Calculated properties

Be2ReTa2 (space group P4/mbm) was studied in r2SCAN meta-GGA, where its magnitude of CQ(Re) equals 1251 MHz, its position of the highest-frequency peak in the rhenium NQR spectrum equals 375 MHz, its EFG tensor eigenvalue Vzz for Be equals 0.20 ×10²¹ V/m², its EFG asymmetry parameter η at the Be site equals 0.06, its magnitude of CQ(Be) equals 0.255 MHz and its position of the highest-frequency peak in the beryllium NQR spectrum equals 0.127 MHz.

Within r2SCAN meta-GGA, Cu3CaSe3 (space group R-3) is found to have an interband ε2 at 0.5 eV of 25, an interband ε2 at 0.75 eV of 9.1, an interband ε2 at 1 eV of 4.2, an interband ε2 at 1.25 eV of 1.2, an interband ε2 at 1.5 eV of 0.20 and an interband ε2 at 2 eV of 1.1.

Ca5MgAu6 (space group Immm) was studied in r2SCAN meta-GGA, where its EFG tensor eigenvalue Vzz for Mg equals 0.33 ×10²¹ V/m², its EFG asymmetry parameter η at the Mg site equals 0.04, its magnitude of CQ(Mg) equals 1.58 MHz and its position of the highest-frequency peak in the magnesium NQR spectrum equals 0.473 MHz.

Within r2SCAN+rVV10, C13H9NO5 (space group P-1) is found to have an effective mass of holes at an angle of 9° to [11−1] of 9.0 mₑ and an effective mass of holes at an angle of 16° to [1−11] of 17 mₑ.